Calculated properties

Within r²SCAN+rVV10, ZrRuI₆ (P31m, No. 157) is found to have a hole effective mass in the ab plane of 6.6 m_0 and a hole mass parallel to the c-axis of 17 m_0.
Li2YScTe4 (P2/m) was studied in r²SCAN+rVV10, where its hole effective mass along the a axis equals 0.37 m_0, its hole eff. mass (b direction) equals 0.40 m_0 and its effective mass of holes along c* equals 1.3 m_0.
Rb₂Al₂P₂O (C2/m, No. 12) was studied in DFT (r2SCAN), where its hole eff. mass (b direction) equals 0.29 m_0, its m_h at 19° to the (001) plane normal equals 7.0 m_0 and its hole mass 19° off the a-axis equals 22 m_0.
CuInGeSe₄ (I-4, No. 82) was studied in r²SCAN+rVV10, where its hole effective mass in the ab plane equals 0.74 m_0 and its hole mass parallel to the c-axis equals 0.95 m_0.
Within DFT (r2SCAN), Li₃PaSn₂S₆ (C2/m, No. 12) is found to have a hole mass 7° off the a-axis of 0.27 m_0, a hole eff. mass (b direction) of 0.69 m_0 and a m_h at 7° to the (001) plane normal of 2.3 m_0.
PdSnF₆ (R-3, No. 148) was studied in DFT (r2SCAN), where its hole effective mass in the ab plane equals 20 m_0 and its hole mass parallel to the c-axis equals 27 m_0.
NaAsTeO₅ (P-1, No. 2) was studied in DFT (r2SCAN), where its effective mass of holes at 4° to the b-axis equals 0.89 m_0, its hole mass 27° off the a-axis equals 4.4 m_0 and its m_h at 10° to the (001) plane normal equals 6.2 m_0.
GdCuO2 (P63/mmc) was studied in DFT (r2SCAN), where its hole effective mass in the ab plane equals 4.4 m_0 and its hole mass parallel to the c-axis equals 9.9 m_0.